First-principles data

GGA-PBEsol gives BeZn3Te4 (R3m) (+6.75% shear strain between [1-100] and [0001]) a calculated smallest valence-to-conduction band gap at the same k-point of 1.435 eV.

r²SCAN predicts that RbInO2 (R-3m) (under uniaxial strain of -1.5% in the [0001] direction) has a V/N of 15.4 Å³ per atom.

GGA-PBEsol predicts that cobalt disilicide (CoSi2) (Cmce) has an electron-phonon resistivity at 300 K of 8.7 μΩ·cm. Measurements on CoSi2 (Fm-3m) find a resistivity of 15 μΩ cm (single crystal, 298 K, high residual resistivity from defects).

r²SCAN gives RhPS (P213) a formation energy per atom of -0.87 eV per atom.

SevenNet-l3i5 (machine-learned potential) gives Sr2Cu (I4/mmm) a C44 of 10.77 GPa, a Voigt-Reuss-Hill Poisson ratio ν_VRH of 0.250, a polycrystalline P-wave velocity of 3.235 km/s, a transverse acoustic velocity v_T in polycrystalline form of 1.867 km/s and a Debye temperature from elastic constants of 188.0 K.

HSE predicts that SrPtGe3 (Fmm2) has a calculated bandgap energy of 0.00 eV. In the lab, SrPtGe3 (BaNiSn3 type, I4mm) shows a band gap of 0 eV (a metal, no gap).

WC gives MoNi4 (R-3m) (remark: doubtful) a D(E) averaged from about 0.2 eV below to about 0.2 eV above E_F of 1.619 states/eV per atom.

PET-OMat-S (machine-learned potential) gives PNO (I212121) (under uniaxial strain of +1.6% in the [100] direction) a ΔE vs. the undeformed cell of 0.944 meV per atom and a uniaxial stress σ (positive in tension) of 1.442 GPa.

MS2 predicts that Ti4Ni3PtGe4 (P-43m) (remark: doubtful: it includes the strain energy of another functional's geometry) has a formation energy per atom of -0.73 eV per atom.

MACE-MPA-0 (machine-learned potential) gives Ga3AlAsN3 (Pm) a lowest q = 0 optical phonon frequency ν_opt (minus sign if imaginary) of 84.59 1/cm.

HSEsol predicts that lonsdaleite (carbon) has a calculated bandgap energy of 4.22 eV. In experiments on C (adamantine), the band gap is 5.6 eV (300 K).

r²SCAN predicts that Ni2AgCuIn2 (P3m1) (biaxially strained by -1% in the (11-20) plane) has a lowest q = 0 optical phonon frequency ν_opt (minus sign if imaginary) of 76.19 1/cm.

r2SCAN+SOC predicts that TiZr3Nb2N6 (P-6m2) has a V/N of 11.1 Å³ per atom.

PET-OMat-S+D3(BJ) (machine-learned potential) gives InGa5Sb6 (P3m1) a formation energy per atom of -0.06 eV per atom.

HSE predicts that ScAlN2 (R3m) (+2% uniaxial strain along [0001]) has a calculated bandgap energy of 4.18 eV.

PET-OMat-S+D3(BJ) (machine-learned potential) predicts that KLi2P (R3m) has a bulk modulus of 25 GPa.

optB88-vdW gives BaSr3Pd (I4mm) a V/N of 42.5 Å³ per atom.

PBEsol+SOC predicts that Ir5Ni (P4/mmm) has a D(E) averaged from about 0.4 eV below to about 0.4 eV above E_F of 1.122 states/eV per atom.

r²SCAN gives Sc3GeSe2 (Immm) (under uniaxial strain of +3% in the [100] direction) (remark: without LO-TO splitting) a maximum zone-center phonon frequency (no LO-TO splitting) of 252 1/cm.

DFT-LDA predicts that TaMo2CN2 (Cm) (remark: doubtful: it includes the strain energy of another functional's geometry) has a formation energy per atom of -0.84 eV per atom.

GGA-PBEsol gives Sc2PN (P4/mmm) (at 3 GPa) a lowest q = 0 optical phonon frequency ν_opt (minus sign if imaginary) of -148.2 1/cm.

r²SCAN predicts that HfAl5 (Cmmm) (-1% uniaxial strain along [001]) has a V/N of 16.6 Å³ per atom.

HISS predicts that InGa4As2Sb3 (Imm2) has a CBM effective mass of 0.06 mₑ.

HSE gives Cs5F4Cl (C2/m) (+1.12% [100]/[010] shear strain) a calculated smallest valence-to-conduction band gap at the same k-point of 6.539 eV.